tetragonal Ti4CrWGa4 [#83]; r²SCAN; formation energy from the elements: -0.4 eV per atom
trigonal KNaCd2Bi2 [#164]; HSE06 (remark: doubtful: it includes the strain energy of another functional's geometry); formation energy from the elements: -0.3 eV per atom
rhombohedral TiPt2Se6 [#148]; rev-vdW-DF2; formation energy from the elements: -0.6 eV per atom
rhombohedral BiInAs2 [#160]; r²SCAN (remark: doubtful: it includes the strain energy of another functional's geometry); formation energy from the elements: 0.0 eV per atom